Calculated properties

r2SCAN on HSE06 geometries predicts that Au at the Si position (AuSi) in 3C-SiC (#216) (3C polytype, charge -2, spin 1/2, about Cs symmetry, nucleus: C with 3 Si at 1.82 to 1.84 Å and 1 Au at 2.14 Å, with the most spin) (remark: in a test radical the isotropic part was over 25% off the all-electron value) has an A<sub>iso</sub>(¹³C) of 53.1 MHz and a ¹³C anisotropic hyperfine parameter b (A∥ = a + 2b) of 29.6 MHz. hybrid DFT (HSE06) predicts that Be on C's site next to S on C's site in C (Fd-3m) (charge -1, spin 1/2, about Cs symmetry, nucleus: C with 3 C at 1.50 to 1.54 Å and 1 S at 1.78 Å, 1.78 Å from the atom with the most spin) has an A<sub>iso</sub>(¹³C) of 164 MHz, a ¹³C anisotropic hyperfine parameter b (A∥ = a + 2b) of 9.54 MHz, a net spin within the atom's Voronoi cell of 0.095 electrons, an integrated s spin density inside the atomic PAW sphere of 0.022 electrons and a net p-electron spin within the atom's projector augmented-wave sphere of 0.052 electrons.